gaseous SeBr4, name: selenium tetrabromide / CCSD(T)//ωB97X-D3(BJ) (remark: not checked against measurements) / vertical ionization energy 9.42 eV / adiabatic ionization energy (the cation is rearranged) 8.58 eV / vertical electron affinity 2.41 eV / adiabatic electron affinity 3.72 eV / anion vertical detachment energy 4.44 eV